Simulation summary

According to r2SCAN, TaMo6 [I4/mmm] has a real part ε_1 of the complex permittivity for 633 nm light of -2.1 and an imaginary relative permittivity (2nk) at 633 nm of 31.
At the r2SCAN level, orthorhombic CrNiRhRu [Pmmm] shows a real part ε_1 of the complex permittivity for 633 nm light of -2.1 and an imaginary relative permittivity (2nk) at 633 nm of 48.